Computed values

## 2L WSSe (SeWS–SWSe, AbA BcB stacking), vertical pressure P_z = 2 GPa, site labels in bottom-up order, uppercase anions
HSE06 on r²SCAN+rVV10 geometries results
remark: not checked against measurements
energy separation of the two uppermost valence bands at the K point: 96 meV
electrostatic potential offset Δφ of the upper layer relative to the lower (averaged over atomic positions): -87.4 mV